Calculations on B transport along the Σ5 (001) twist grain boundary in fcc Rh with RPBE (remark: the same calculation in r2SCAN missed its lab check; may depend on the cell's width) yield an energy of the segregated solute minus that at its most stable site in bulk Rh of -0.84 eV.
With r²SCAN, we obtain for Ru diffusion along the coincidence-site-lattice interface between Rh(111) and Al-terminated α-Al2O3(0001) (commensurate 3:1 interface supercell, rotated 30°, Al2O3 strained -2.2%/-2.2%) (remark: this method missed its lab check; an idealized interface; not relaxed in its magnetic state; the cell's two interfaces act on each other across the thin layer) an energy of the segregated solute minus that at its most stable site in bulk Rh of -0.10 eV.
Calculations on interfacial diffusion of C at the Rh(111)/Ti(0001) coincidence interface (surface cell ratio 16:13, misorientation 13.9°, Ti strain ε1 = 1.6%, ε2 = 1.6%) with RPBE (remark: the same calculation in r2SCAN missed its lab check; an idealized interface; metastable, as the host can rebuild around the defect; the defect probably lies lower away from the interface) yield an energy of the segregated solute minus that at its most stable site in bulk Rh of -0.44 eV.
With RPBE, we obtain for C diffusion along the coincidence interface of Rh(111) with N-terminated WC-type TaN(0001) (matched at 16:13 surface cells, rotated by 13.9°, TaN strained by 1.5% and 1.5%) (remark: the same calculation in r2SCAN missed its lab check; an idealized interface) an energy of the segregated solute minus that at its most stable site in bulk Rh of -0.37 eV.
With PBEsol, we obtain for gallium diffusion along the coincidence-site-lattice interface between rhodium (111) and titanium-terminated TiN(111) (commensurate 16:13 interface supercell, rotated 13.9°, TiN strained -0.4%/-0.4%) (remark: the same calculation in r2SCAN missed its lab check; an idealized interface; metastable, as the host can rebuild around the defect) an energy of the segregated solute minus that at its most stable site in bulk Rh of -0.11 eV.